Computed values

Q: What does PBE give for ordered Mg0.75Zn0.25Se (No. 215) (on the lattice of ZnCd3Se4)?
A: The bulk modulus is 34 GPa.

Task: estimate the WC result for PdMg (P4/mmm).
Answer: bulk modulus 103 GPa